{"compound": "clean Ru(0001) vs. β-Si3N4(0001) (6.0 OH/nm², 6.0 NH/nm²)", "system": "initial uptake of bis(ethylcyclopentadienyl)ruthenium after the inhibitor (dimethylamino)trimethylsilane (100 Pa; a layer with a one-molecule gap in each cell wherever it stays), p_precursor = 10 Pa", "method": "transition-state theory on rev-vdW-DF2//r²SCAN+rVV10 (no better than guessing on published processes)", "remark": "this method missed its lab check on sticking probabilities; first steps on ideal surfaces, not a film's selectivity; the slab has a lower form; this approach missed its lab check on selectivity; uptake on Ru(0001) may be too high; uptake on hydroxylated Si3N4 is rough", "log10 of the uptake rate ratio, Ru(0001) versus hydroxyl-terminated Si3N4, 150 °C": 19.1, "log10 of the uptake rate ratio, Ru(0001) versus hydroxyl-terminated Si3N4, 250 °C": 15.2, "log10 of the uptake rate ratio, Ru(0001) versus hydroxyl-terminated Si3N4, 350 °C": 12.6}